DFT results

## Br-passivated 2×1 Si(100) surface with each dimer atom capped by a single Br, one impact of a neutral 25 eV Cl atom, normal incidence aimed 0.93 Å from Br and 0.70 Å from Si, the first 2.1 Å above the top and the second at the top, slab at 0 K
r2SCAN results
remark: not checked against measurements; one trajectory, not a mean
lasting energy change of the relaxed slab holding the Cl and whatever left it, at rest, relative to the untouched slab and the free projectile: 3.10 eV